{"compound": "Zn grain-boundary diffusion in the (10-12)[1-210] symmetric tilt GB of HCP Ru", "method": "RPBE", "remark": "the same calculation in r2SCAN missed its lab check; may depend on the cell's width", "activation energy difference relative to bulk diffusion, along the easiest direction [eV]": -1.15, "ΔQ + E_seg for the direction of lowest activation energy, with ΔQ = Q_gb − Q_bulk [eV]": -1.63}
{"compound": "amorphous In-Ga oxide (In:Ga = 1:1)", "system": "O atom (bonded to 2 In and 1 Ga; 2.91 Å from the defect) at an O vacancy holding one H (charge +1; as H on metal; the missing O was bonded to 1 In and 2 Ga; nearest metals Ga at 1.9 Å, Ga at 1.9 Å, In at 2.4 Å, In at 3.4 Å and Ga at 3.5 Å)", "method": "LAK on r2SCAN geometries", "remark": "such values missed their lab check; a learned potential made the glass", "oxygen-17 quadrupolar coupling C_Q [MHz]": 4.85}
{"compound": "amorphous phase of In-Ga-Zn-O with 2:3:1 cation stoichiometry", "system": "O atom (bonded to 4 In; 2.95 Å from the defect) at interstitial H (charge -1; as H on metal; nearest metals In at 1.9 Å, In at 1.9 Å, In at 2.8 Å, Ga at 3.0 Å and Ga at 3.1 Å)", "method": "LAK on r2SCAN geometries", "remark": "such values missed their lab check; a learned potential made the glass; usually not the lowest form at this charge; includes a lasting rearrangement of the glass", "oxygen-17 quadrupolar coupling C_Q [MHz]": 3.99}
{"compound": "lattice diffusion of Ru in fcc Cu", "method": "DFT-r2SCAN", "remark": "this method missed its lab check", "activation enthalpy of diffusion, including any defect formation enthalpy [eV]": 2.39}
{"compound": "initially bare amorphous HfO2, then modified (O replaced by 2 F: 2.5 per nm²)", "system": "recoil ejection of HfF from the surface, kick along the outward normal to the group HfF as a whole, which has 2 Hf-O and 2 Hf-F bonds to the surface and whose Hf lies 1.83 Å below the highest atom, 1.19 nm² cell at 0 K, one trajectory after a recoil of 17.18 eV, the departing fragment being the kicked atoms with any ligands that hung on them, less any that have broken away", "method": "r2SCAN molecular dynamics", "remark": "a learned potential made the glass", "F_restore on the departing fragment, t = 14.13 fs [eV/Å]": 6.79, "F_restore on the departing fragment, t = 28.4 fs [eV/Å]": 9.36, "F_restore on the departing fragment, t = 44.56 fs [eV/Å]": 8.44, "F_restore on the departing fragment, t = 66.74 fs [eV/Å]": 1.47, "F_restore on the departing fragment, t = 92.2 fs [eV/Å]": 0.56, "F_restore on the departing fragment, t = 120.94 fs [eV/Å]": -0.03}
{"compound": "adsorbed Bi monomer at a type-B step (triangular microfacet) on Ag(111)", "method": "DFT-PBEsol", "remark": "the same calculation in r2SCAN+rVV10 missed its lab check on metal adatoms", "adsorption energy at the step foot, relative to the free atom (negative = bound) [eV]": -3.561}
{"compound": "aluminium nitride", "system": "C_N-Hf_Al pair, charge -1, spin 1/2, about Cs symmetry, nucleus: Al with 4 N at 1.85 to 1.90 Å, 5.32 Å from the atom with the most spin, mean of 2 alike", "method": "PBEsol on HSE06 geometries", "remark": "the isotropic part lacks core polarization", "²⁷Al isotropic hyperfine coupling constant [MHz]": 31.1, "²⁷Al dipolar hyperfine coupling b (A_∥ = a_iso + 2b) [MHz]": 0.77}
{"compound": "4H-SiC", "space_group": "P63mc", "system": "Al on Si's site next to a vacancy of Si, on the hexagonal site of Si and the quasi-cubic site of Si, net spin 2 μB at charge -1 and 3 μB at charge -2", "method": "DFT-r2SCAN", "remark": "the same atoms are lower as another defect; the spin is unsure; may be a broken-symmetry spin state; the pair isn't bound at some charges; such values missed their lab check", "relaxation energy in charge state -1, from the equilibrium geometry of charge state -2 [eV]": 0.21, "Huang–Rhys S of the final charge state -1 after a vertical transition at the geometry of charge state -2": 3.0, "effective mode energy in charge state -1, one-dimensional -1/-2 configuration coordinate [meV]": 55, "relaxation energy in charge state -2, from the equilibrium geometry of charge state -1 [eV]": 0.22, "Huang–Rhys S of the final charge state -2 after a vertical transition at the geometry of charge state -1": 3.0, "effective mode energy in charge state -2, one-dimensional -1/-2 configuration coordinate [meV]": 56}